1. orthorhombic Pb<sub>3</sub>SO<sub>4</sub>I<sub>2</sub> (space group Amm2, #38): r²SCAN ρ<sub>calc</sub> 7.398 g/cm3, nearest-neighbor distance averaged over all atoms 2.304 Å, unit cell dimension a 5.560 Å, cell length b 5.607 Å, unit cell dimension c 13.99 Å, mean distance between the sulfur site and the 4 closest atoms 1.743 Å